Computed values

Task: estimate the DFT (r2SCAN) result for an O atom (bonded to 4 In; 3.59 Å from the defect) at an O vacancy (charge 0; the missing O was bonded to 2 In and 1 Zn; nearest metals In at 1.6 Å, In at 1.9 Å, Zn at 3.4 Å, Zn at 3.4 Å and Zn at 3.5 Å) in reduced-density amorphous InGaZnO₄ (ρ = 5.53 g cm⁻³) (remark: such values missed their lab check; a learned potential made the glass).
Answer: NQCC C_Q for ¹⁷O 2.15 MHz and electric-field-gradient (EFG) asymmetry η 0.43